Computed values

triclinic Cu2Al5 (P-1), (010) surface, 17.0 Å thin film / DFT (LDA) / E_vac − EF 4.36 eV